{"compound": "melt-quenched amorphous InGaZnO4 (quench rate 270 K/ps)", "system": "O atom (bonded to 1 In, 1 Ga and 2 Zn; 3.09 Å from the defect) at an O vacancy (charge +2; the missing O was bonded to 3 In; nearest metals In at 2.3 Å, In at 2.5 Å, In at 2.7 Å, In at 3.2 Å and Ga at 3.5 Å)", "method": "HSE06 on r2SCAN geometries", "remark": "such values missed their lab check; a learned potential made the glass", "quadrupole coupling C_Q of ¹⁷O [MHz]": -3.39}
{"compound": "a-InGaO (In:Ga = 1:1)", "system": "O atom (bonded to 2 In and 1 Ga at 1.82 to 2.16 Å), melt-quench model no. 4, without defects", "method": "r2SCAN", "remark": "such values missed their lab check; a learned potential made the glass", "quadrupole coupling C_Q of ¹⁷O [MHz]": 5.51, "field-gradient asymmetry η": 0.25}